DFT (PBEsol) run on Hg2 Mg1(001) slab in I4/mmm, slab thickness = 8.8 Å finished: work function = 4.19 eV